compound; symmetry; case; functional; remark; electron affinity (EA) [eV]
orthorhombic ordered Sn0.25Ge0.75(001) slab; Cmcm, No. 63; 4.2 Å film, hydrogen-capped; r2SCAN+SOC; -; 3.10
tetragonal Ba2Fe2OSe2F2(100) slab; I4/mmm, No. 139; 4.1 Å film; r²SCAN; -; 3.93
triclinic ordered SnS0.5Se1.5; P-1, No. 2; two-dimensional crystal, 2 layers; rev-vdW-DF2; -; 5.72
hexagonal YScCSe(11-20) slab; P6_3mc, No. 186; 5.4 Å film; GGA-PBEsol; -; 3.36
tetragonal Zr2Ni2GaSb(110) slab; I-42d, No. 122; 4.2 Å film; HSE06; -; 3.59
monoclinic BeZnTe2(010) slab; Cm, No. 8; 4.1 Å film; r²SCAN; -; 2.73
tetragonal AgCuAl2S4(100) slab; I-42m, No. 121; 8.0 Å film; HSE06; -; 4.79
monoclinic NaAuI3(100) slab; C2/m, No. 12; 11.0 Å film; WC; -; 5.18
tetragonal Ra2ZrO4(001) slab; I4/mmm, No. 139; 13.8 Å film; r²SCAN; -; 0.54
trigonal Mg2Cd2S3Te(11-20) slab; P3m1, No. 156; 4.2 Å film; LDA; -; 3.39
rhombohedral ordered AlP0.5Sb0.5(11-20) slab; R3m, No. 160; 6.2 Å film; HSE06; -; 4.85
NpO2F2; R-3m; sheet, 2 layers; HSE06+D3(BJ); -; 6.06
NaP; -; (001) film, about 10 Å thick, with Li for the outermost Na; LDA; -; 2.52
BaPdS2; Cmcm; (110) surface, 17.0 Å film; r²SCAN; -; 2.92
Cs2RbMnO4; Imm2; (100) surface, 15.7 Å film; GAM; -; 1.96
tetragonal Ba2Sr2P2O(100) slab; I4/mmm, No. 139; 9.6 Å film; r2SCAN+D4; -; 1.31
orthorhombic MgCdZnSe3(010) slab; Imm2, No. 44; 6.2 Å film; r2SCAN+D3(BJ); -; 3.57
double perovskite Sc2MnNiO6(010) slab; -; 10.7 Å film; HISS; not the ground state; 4.21
GeBi2Se4; R-3m; sheet, 1 layer; LDA; -; 5.12
orthorhombic RhAsS(010) slab; Pca2_1, No. 29; 5.8 Å film; r²SCAN; -; 4.61
Pb5SSe2Te2; C2/m; (010) surface, 8.8 Å film; GGA-PBEsol; -; 3.78
Li4ZnN2; R-3m; (11-20) surface, 9.0 Å film; HSEsol; -; 2.32
trigonal In2Se(11-20) slab; P-3m1, No. 164; 8.1 Å film; HSE06; doubtful; 3.61
hexagonal YH3O3(0001) slab; P6_3/m, No. 176; 8.7 Å film; r²SCAN; -; 1.13
triclinic Li2TlMnBr6(100) slab; P-1, No. 2; 10.4 Å film; r²SCAN; doubtful: the cells may differ in a second way, such as a distortion that only some of them made, so their differences needn't come from the stated change; 6.25
Tl2PtCl4Br2; I4/mmm; (101) surface, 17.1 Å film; r²SCAN; -; 5.28
ZrBrCl; -; neutral Zr vacancy in a sheet, 36-atom cell; r²SCAN; -; 4.23
tetragonal B5N4P(100) slab; I-4, No. 82; 12.1 Å film; mBEEF; -; 4.53
trigonal Ga2Al2P3As(11-20) slab; P3m1, No. 156; 5.8 Å film; LDA; -; 4.76
Ga3SeS2; Cm; sheet, 1 layer; rVV10; doubtful; 4.24
rhombohedral KLi2AsBr6(11-20) slab; R-3, No. 148; 6.7 Å film; PBEsol+D3; -; 4.04
half-Heusler TiNiGe(110) slab; F-43m, No. 216; 9.9 Å film; GGA-PBEsol; -; 4.22